With PET-OMat-S (machine-learned potential), we obtain for Mo$_2$CoNiSi$_2$ [F$\bar{4}$3m] a formation enthalpy of -0.08 eV per atom.
Calculations on C$_{18}$H$_{10}$F$_2$N$_2$Te$_4$ [P$\bar{1}$] with SevenNet-l3i5 (machine-learned potential) (remark: doubtful: it includes the strain energy of another functional's geometry) yield a formation enthalpy of -0.07 eV per atom.
With PBEsol, we obtain for MgHF [Ima2] a formation enthalpy of -1.87 eV per atom.
Calculations on YSc$_3$O$_6$ [R$\bar{3}$] with RPA@r2SCAN yield a formation enthalpy of -3.76 eV per atom.
With SOGGA, we obtain for FePtNi3 [Cmcm] (remark: doubtful: it includes the strain energy of another functional's geometry) a formation enthalpy of -0.10 eV per atom.
Calculations on SrPdIn [P$\bar{6}$2m] with MS0 yield a formation enthalpy of -0.66 eV per atom.
Calculations on MgY$_2$Zn$_2$Cd$_2$ [P$\bar{1}$] (P-1 order with 43% unlike pairs) with HSE06 (remark: doubtful: it includes the strain energy of another functional's geometry) yield a formation enthalpy of -0.31 eV per atom.
With PBEsol, we obtain for La$_2$Ir$_4$GaSi$_3$ [P$\bar{4}$m2] a formation enthalpy of -0.98 eV per atom.
With optB86b-vdW, we obtain for Na$_2$NiH$_4$ [I4/mmm] a formation enthalpy of -0.20 eV per atom.
Calculations on CsB3S5 [P1] with BLYP+D3(BJ) (remark: doubtful: it includes the strain energy of another functional's geometry) yield a formation enthalpy of -0.95 eV per atom.
With SevenNet-0 (machine-learned potential), we obtain for lanthanum gadolinium oxide (LaGdO$_3$) [P2/c] a formation enthalpy of -3.46 eV per atom.
With r2SCAN, we obtain for CrPd$_8$ [I4/mmm] (spins ferromagnetic) (remark: doubtful: it includes the strain energy of another functional's geometry) a formation enthalpy of -0.07 eV per atom.
Calculations on ScPt$_2$Ga [Cmcm] with mBEEF (remark: doubtful: it includes the strain energy of another functional's geometry) yield a formation enthalpy of -1.15 eV per atom.
With r2SCAN, we obtain for TiAu6Sn [C2/m] a formation enthalpy of -0.16 eV per atom.
Calculations on LiZnGe [P6$_3$/mmc] with optB88-vdW yield a formation enthalpy of -0.22 eV per atom.
Calculations on RbVBr$_6$ [F$\bar{4}$3m] with PET-OMat-S (machine-learned potential) yield a formation enthalpy of -1.08 eV per atom.